{"formula": "Cd31CoO16Te16", "sg": "C2", "xc": "r²SCAN", "shear modulus [GPa]": 15, "Young's modulus [GPa]": 42}
{"formula": "Sr₅Sb₂O₂", "sg": "Ima2", "case": "N replacing O (NO)", "xc": "the study of a defect (r2SCAN+rVV10, against HSE06's band edges, with one trapped carrier's self-interaction removed)", "defect's formation energy in mid-gap, under the growth that favours it [eV]": 0.37}
{"formula": "ilmenite-type ZnGeO₃", "sg": "R3̄", "case": "Na in an interstitial position (Naᵢ)", "xc": "the study of a defect (r2SCAN, against HSE06's band edges)", "defect's formation energy in mid-gap, under the growth that favours it [eV]": 1.21, "interstitial's formation energy in mid-gap, from its element [eV]": -0.78}
{"formula": "stannite HgCu₂GeTe₄", "case": "(111) slab", "xc": "r2SCAN+rVV10", "surface energy [J/m2]": 0.5}
{"formula": "intermetallic FeGa", "sg": "P4/mmm", "xc": "r²SCAN", "calculated band gap [eV]": 0.0}
{"formula": "Mn₃Si₄ (manganese silicide)", "sg": "I4/mmm", "xc": "r²SCAN", "remark": "the magnetic order is undecided", "largest atomic moment [μB]": 0.87, "magnetisation [T]": 0.12, "size of the spin polarisation at Fermi level [%]": 85, "lead of parallel spins over the best other order [meV per magnetic atom]": 2}
{"formula": "InIr2O6", "sg": "P21/m", "case": "interstitial As", "xc": "r²SCAN", "remark": "may include the filling of a band", "binding energy of one added As atom [eV]": -0.80}
{"formula": "GaInCuAgTe₄", "sg": "I4̄", "xc": "r2SCAN+rVV10", "density [g/cm³]": 6.00, "energy above competing phases [meV/atom]": 5, "cohesive energy [eV/atom]": 3.19}
{"formula": "Mg₃RuO₆ (magnesium ruthenium oxide)", "sg": "R3̄", "xc": "r²SCAN", "remark": "with most of the surface rearranged", "elongation of the equilibrium shape": 1.15, "flatness of the equilibrium shape": 1, "mean surface energy of the equilibrium shape [J/m²]": 1.076, "formation energy of a 5 nm particle [eV per atom]": -2.028, "sphericity of the equilibrium shape": 0.96}
{"formula": "CrVSe₃ (chromium vanadium selenide)", "sg": "R3̄", "xc": "r2SCAN+rVV10", "net magnetic moment [μB/atom]": 0.4}
{"formula": "GaGeTe", "sg": "R3̄m", "expt.": "density = 5.46 g/cm³ (rhombohedral, calculated from lattice parameters, X-ray)", "xc": "r2SCAN+D4", "density [g/cm³]": 5.37, "energy above competing phases [meV/atom]": -3}
{"formula": "SnAu₂CdTe₂Se₂", "sg": "C2", "xc": "r2SCAN+rVV10", "density [g/cm³]": 7.40, "energy above competing phases [meV/atom]": 139, "cohesive energy [eV/atom]": 3.03}
{"formula": "Y4In2O", "sg": "P21/m", "case": "(001) surface", "xc": "r2SCAN+rVV10", "work function [eV]": 3.7}
{"formula": "Nb2Mo2AlC3", "sg": "P63/mmc", "case": "interstitial S", "xc": "r²SCAN", "remark": "for that concentration alone, with the framework broken", "binding energy of one added S atom [eV]": 0.28}
{"formula": "AuZn15Sn16Sb32", "sg": "P-4", "xc": "PBEsol", "shear modulus [GPa]": 22, "Young's modulus [GPa]": 56}
{"formula": "intermetallic TiW₃", "sg": "Immm", "case": "(011) slab", "xc": "r²SCAN", "surface energy [J/m2]": 3.3}